Al2Mo3O12 (space group Pbcn), Mo on Al's site by DFT-HSE06 -> transition level above valence band (+3/+2) 1.02 eV, transition level below conduction band (+3/+2) 4.26 eV, transition level above valence band (+2/+1) 1.97 eV, transition level below conduction band (+2/+1) 3.31 eV, transition level above valence band (+1/0) 2.91 eV, transition level below conduction band (+1/0) 2.37 eV
SrZnPF (space group P4/nmm), O atom occupying a F lattice site by r²SCAN with HSE06 band edges -> transition level above valence band (0/-1) 0.05 eV, transition level below conduction band (0/-1) 1.66 eV
monoclinic zirconium dioxide (space group P2_1/c), N atom occupying an O lattice site next to a F atom occupying an O lattice site by DFT-r2SCAN (remark: F_O–N_O(+5) may not be converged) -> transition level above valence band (+5/+3) 0.52 eV
Ti3O3N2 (space group Cm), N self-interstitial by DD-RSH-CAM -> transition level above valence band (0/-1) 2.00 eV, transition level below conduction band (0/-1) 1.47 eV
sinoite (disilicon dinitride oxide), N self-interstitial by DD-RSH-CAM -> transition level above valence band (+1/0) 1.92 eV, transition level below conduction band (+1/0) 6.21 eV, transition level above valence band (0/-1) 4.54 eV, transition level below conduction band (0/-1) 3.60 eV, transition level above valence band (-1/-3) 5.70 eV, transition level below conduction band (-1/-3) 2.43 eV
aluminium tantalate (space group Pbcn), Al self-interstitial by r²SCAN with HSE06 band edges (remark: further charges may be stable) -> transition level above valence band (+3/+2) 4.19 eV, transition level below conduction band (+3/+2) 0.76 eV
PZT 25/75 (space group I4mm), vacant Zr site by r²SCAN with HSE06 band edges (remark: further charges may be stable) -> transition level above valence band (0/-4) 0.50 eV, transition level below conduction band (0/-4) 2.83 eV
double perovskite Cs2NaErCl6, Cl self-interstitial by r²SCAN+rVV10 with HSE06 band edges (remark: 4f levels left out) -> transition level above valence band (+1/0) 1.45 eV, transition level below conduction band (+1/0) 5.26 eV, transition level above valence band (0/-1) 2.06 eV, transition level below conduction band (0/-1) 4.65 eV
m-hafnia, F atom occupying an O lattice site next to an Al atom occupying a Hf lattice site by DFT-HSE06 -> transition level above valence band (+1/0) 0.38 eV, transition level below conduction band (+1/0) 5.31 eV
Bi4In2S9 (space group P-3c1), Bi vacancy, site 4d at 1/3 2/3 0.02 by r²SCAN+rVV10 with HSE06 band edges (remark: further charges may be stable) -> transition level above valence band (+1/-1) 0.30 eV, transition level below conduction band (+1/-1) 0.96 eV, transition level above valence band (-1/-3) 0.35 eV, transition level below conduction band (-1/-3) 0.90 eV
BaGaF5 (space group P2_12_12_1), Y atom occupying a Ba lattice site by DFT-HSE06 -> transition level above valence band (+1/-1) 7.03 eV, transition level below conduction band (+1/-1) 1.51 eV
Rb2Na3ReO6 (space group C2/m), N on O's site, site 8j at 0.22 0.37 0.7 by DFT-HSE06 -> transition level above valence band (+3/+2) 0.06 eV, transition level below conduction band (+3/+2) 3.48 eV, transition level above valence band (+2/+1) 1.69 eV, transition level below conduction band (+2/+1) 1.85 eV, transition level above valence band (+1/0) 2.09 eV, transition level below conduction band (+1/0) 1.45 eV
Mo2SeS3 (space group P3m1), Gd atom occupying a Mo lattice site, site 1a: 0 0 0 by r²SCAN+rVV10 with HSE06 band edges (remark: further charges may be stable; 4f levels left out) -> transition level above valence band (0/-1) 0.09 eV, transition level below conduction band (0/-1) 1.08 eV
BaBe2Si2O7 (space group Pmn21), N on O's site, site 2a at 0 0.78 0.41 by DD-RSH-CAM -> transition level above valence band (+3/+2) 1.52 eV, transition level below conduction band (+3/+2) 8.35 eV, transition level above valence band (0/-1) 4.32 eV, transition level below conduction band (0/-1) 5.55 eV
RbDyO2 (space group R-3m), C on O's site by DFT-HSE06 (remark: further charges may be stable; 4f levels left out) -> transition level above valence band (+4/0) 2.40 eV, transition level below conduction band (+4/0) 2.67 eV, transition level above valence band (0/-1) 3.45 eV, transition level below conduction band (0/-1) 1.62 eV, transition level above valence band (-1/-2) 4.12 eV, transition level below conduction band (-1/-2) 0.96 eV
scheelite-type CaZnF4, vacant F site by r²SCAN with HSE06 band edges -> transition level above valence band (+1/-1) 5.79 eV, transition level below conduction band (+1/-1) 1.97 eV
Ba2Ga6O11 (space group Pnnm), Ba self-interstitial by DFT-HSE06 (remark: further charges may be stable) -> transition level above valence band (+2/+1) 4.42 eV, transition level below conduction band (+2/+1) 0.12 eV, transition level above valence band (+1/0) 4.51 eV, transition level below conduction band (+1/0) 0.03 eV
GaAlN2 (space group I-42d), Si on Ga's site by DFT-HSE06 -> transition level above valence band (+1/0) 4.18 eV, transition level below conduction band (+1/0) 0.05 eV
GeSiO4 (space group P3_121), P atom occupying a Si lattice site by DFT-HSE06 -> transition level above valence band (+1/-1) 5.51 eV, transition level below conduction band (+1/-1) 1.00 eV
Sr2GeO4 (space group P21/c), As on Ge's site by DFT-HSE06 -> transition level above valence band (+1/-1) 4.11 eV, transition level below conduction band (+1/-1) 1.42 eV
yttrium orthovanadate (space group Cmcm), Co atom occupying an Y lattice site by r²SCAN with HSE06 band edges -> transition level above valence band (+2/+1) 0.65 eV, transition level below conduction band (+2/+1) 4.23 eV, transition level above valence band (+1/0) 1.19 eV, transition level below conduction band (+1/0) 3.68 eV, transition level above valence band (0/-1) 2.37 eV, transition level below conduction band (0/-1) 2.51 eV
benitoite-type BaSi4O9, P atom occupying a Si lattice site, Wyckoff position 6k (0.45, 0.03, 0.25) by DD-RSH-CAM -> transition level above valence band (+1/-1) 6.67 eV, transition level below conduction band (+1/-1) 1.83 eV
InGaZnO4 (space group P2/m), W on In's site next to interstitial F, an ordered alloy by DFT-r2SCAN -> transition level above valence band (+2/+1) 1.50 eV
Cu2CdGeTe2Se2 (space group Fmm2), N atom occupying a Te lattice site by DFT-HSE06 -> transition level above valence band (0/-1) 0.03 eV, transition level below conduction band (0/-1) 0.58 eV